First-principles data

Li4NCl (space group R-3m), at 300 K / DFT (r2SCAN) / phonon thermal conductivity in the a direction inside one 100 nm grain: 3.2 W m⁻¹ K⁻¹ / lattice contribution to the thermal conductivity along b within one grain of size 100 nm: 3.2 W m⁻¹ K⁻¹ / single-grain lattice thermal conductivity κ<sub>l</sub> (c axis, 100 nm grain): 2.1 W m⁻¹ K⁻¹
huntite-type Al<sub>3</sub>B<sub>4</sub>O<sub>12</sub>Tb, evaluated at temperature T = 300 K / DFT (r2SCAN) / phonon thermal conductivity in the a direction inside one 100 nm grain: 7.8 W m⁻¹ K⁻¹ / lattice contribution to the thermal conductivity along b within one grain of size 100 nm: 7.8 W m⁻¹ K⁻¹ / single-grain lattice thermal conductivity κ<sub>l</sub> (c axis, 100 nm grain): 7.4 W m⁻¹ K⁻¹
calcium yttrium rhodium oxide Ca<sub>3</sub>YRhO<sub>6</sub> (space group R-3c), evaluated at temperature T = 600 K / DFT (r2SCAN) / phonon thermal conductivity in the a direction inside one 100 nm grain: 1.5 W m⁻¹ K⁻¹ / lattice contribution to the thermal conductivity along b within one grain of size 100 nm: 1.5 W m⁻¹ K⁻¹ / single-grain lattice thermal conductivity κ<sub>l</sub> (c axis, 100 nm grain): 2.7 W m⁻¹ K⁻¹
B<sub>2</sub>MnO<sub>6</sub>Ti (space group R-3), evaluated at temperature T = 600 K / r2SCAN+U / phonon thermal conductivity in the a direction inside one 100 nm grain: 4.6 W m⁻¹ K⁻¹ / lattice contribution to the thermal conductivity along b within one grain of size 100 nm: 4.6 W m⁻¹ K⁻¹ / single-grain lattice thermal conductivity κ<sub>l</sub> (c axis, 100 nm grain): 2.8 W m⁻¹ K⁻¹
FeLaO<sub>6</sub>Te (space group P-31c), evaluated at temperature T = 600 K / r2SCAN+U / phonon thermal conductivity in the a direction inside one 100 nm grain: 2.8 W m⁻¹ K⁻¹ / lattice contribution to the thermal conductivity along b within one grain of size 100 nm: 2.8 W m⁻¹ K⁻¹ / single-grain lattice thermal conductivity κ<sub>l</sub> (c axis, 100 nm grain): 2.3 W m⁻¹ K⁻¹
Ag<sub>2</sub>HgSSnTe<sub>3</sub> (space group Cm), evaluated at temperature T = 300 K / r2SCAN+rVV10 / phonon thermal conductivity in the a direction inside one 100 nm grain: 0.30 W m⁻¹ K⁻¹ / lattice contribution to the thermal conductivity along b within one grain of size 100 nm: 0.33 W m⁻¹ K⁻¹ / single-grain lattice thermal conductivity κ<sub>l</sub> (c axis, 100 nm grain): 0.32 W m⁻¹ K⁻¹
manganese indium titanium oxide MnIn<sub>2</sub>TiO<sub>6</sub> (space group R3), evaluated at temperature T = 600 K / r2SCAN+U / phonon thermal conductivity in the a direction inside one 100 nm grain: 2.8 W m⁻¹ K⁻¹ / lattice contribution to the thermal conductivity along b within one grain of size 100 nm: 2.8 W m⁻¹ K⁻¹ / single-grain lattice thermal conductivity κ<sub>l</sub> (c axis, 100 nm grain): 2.6 W m⁻¹ K⁻¹
β-O<sub>2</sub>Pt, evaluated at temperature T = 600 K / DFT (r2SCAN) / phonon thermal conductivity in the a direction inside one 100 nm grain: 23 W m⁻¹ K⁻¹ / lattice contribution to the thermal conductivity along b within one grain of size 100 nm: 21 W m⁻¹ K⁻¹ / single-grain lattice thermal conductivity κ<sub>l</sub> (c axis, 100 nm grain): 45 W m⁻¹ K⁻¹
copper tantalum oxide CuTaO<sub>3</sub> (space group C2/m), evaluated at temperature T = 300 K / DFT (r2SCAN) / phonon thermal conductivity in the a direction inside one 100 nm grain: 2.2 W m⁻¹ K⁻¹ / lattice contribution to the thermal conductivity along b within one grain of size 100 nm: 1.9 W m⁻¹ K⁻¹ / single-grain lattice thermal conductivity κ<sub>l</sub> (c axis, 100 nm grain): 2.1 W m⁻¹ K⁻¹
Sr3CoRuO6 (space group C2/c), at 600 K / r2SCAN+U / phonon thermal conductivity in the a direction inside one 100 nm grain: 1.8 W m⁻¹ K⁻¹ / lattice contribution to the thermal conductivity along b within one grain of size 100 nm: 1.4 W m⁻¹ K⁻¹ / single-grain lattice thermal conductivity κ<sub>l</sub> (c axis, 100 nm grain): 1.5 W m⁻¹ K⁻¹
nickel platinum hafnium oxide NiPtHfO<sub>6</sub> (space group P4<sub>2</sub>nm), evaluated at temperature T = 300 K / r2SCAN+U / phonon thermal conductivity in the a direction inside one 100 nm grain: 4.8 W m⁻¹ K⁻¹ / lattice contribution to the thermal conductivity along b within one grain of size 100 nm: 4.8 W m⁻¹ K⁻¹ / single-grain lattice thermal conductivity κ<sub>l</sub> (c axis, 100 nm grain): 3.4 W m⁻¹ K⁻¹
LiO<sub>4</sub>PV (space group Cmcm), evaluated at temperature T = 300 K / r2SCAN+U / phonon thermal conductivity in the a direction inside one 100 nm grain: 10 W m⁻¹ K⁻¹ / lattice contribution to the thermal conductivity along b within one grain of size 100 nm: 8.4 W m⁻¹ K⁻¹ / single-grain lattice thermal conductivity κ<sub>l</sub> (c axis, 100 nm grain): 11 W m⁻¹ K⁻¹